{"formula": "BaRu2O8", "sg": "C2/m", "case": "(110) surface", "xc": "r2SCAN", "H adsorption energy (r2SCAN) [eV]": -1.079}
{"formula": "rock-salt ZrN", "case": "(1 0 0) facet, slab: large", "xc": "r2SCAN", "H adsorption energy (r2SCAN) [eV]": -0.284}
{"formula": "Au₅Sc₄Ca", "sg": "P4/mmm", "case": "(0 0 1) facet", "xc": "r2SCAN", "H adsorption energy (r2SCAN) [eV]": -0.447, "E_ads of CO (r2SCAN) [eV]": -1.27, "ΔE(H*) − ΔE(CO*) computed with r2SCAN [eV]": 0.83}
{"formula": "Ru₂BaO₆", "sg": "P-31m", "case": "(10-11) facet, slab: large", "xc": "r2SCAN", "H adsorption energy (r2SCAN) [eV]": -0.917}
{"formula": "eta carbide (Fe₂C)", "case": "(1 0 1) facet", "xc": "r2SCAN", "H adsorption energy (r2SCAN) [eV]": -0.12, "N adsorption energy (r2SCAN) [eV]": -0.49, "r²SCAN adsorption energy difference ΔE_H* − ΔE_N* [eV]": 0.371}
{"formula": "SnZrCu₂", "sg": "Fm-3m", "case": "(1 1 1) facet, slab: large", "xc": "r2SCAN", "H adsorption energy (r2SCAN) [eV]": -0.641}
{"formula": "FeMo₃Ta₄", "sg": "Pmmm", "case": "(0 0 1) facet", "xc": "r2SCAN", "H adsorption energy (r2SCAN) [eV]": -0.98, "S adsorption energy (r2SCAN) [eV]": -3.63, "r²SCAN adsorption energy difference ΔE_H* − ΔE_S* [eV]": 2.65}
{"formula": "Y2NiRh", "sg": "Amm2", "case": "(001) surface", "xc": "r2SCAN", "H adsorption energy (r2SCAN) [eV]": -0.80, "E_ads of CO (r2SCAN) [eV]": -2.329, "ΔE(H*) − ΔE(CO*) computed with r2SCAN [eV]": 1.53}
{"formula": "Rh₂CaB₂", "sg": "Fddd", "case": "(1 1 1) facet", "xc": "r2SCAN", "H adsorption energy (r2SCAN) [eV]": -0.83, "S adsorption energy (r2SCAN) [eV]": -2.493, "r²SCAN adsorption energy difference ΔE_H* − ΔE_S* [eV]": 1.66}
{"formula": "LaSr₄Se₅", "sg": "I4/mmm", "case": "(0 0 1) facet", "xc": "r2SCAN", "H adsorption energy (r2SCAN) [eV]": 0.401, "E_ads of CO (r2SCAN) [eV]": -0.38, "ΔE(H*) − ΔE(CO*) computed with r2SCAN [eV]": 0.79}